Simulation summary

r2SCAN gives iron selenide (Fe2Se3) (#12) a V/N of 26.0 A^3/atom.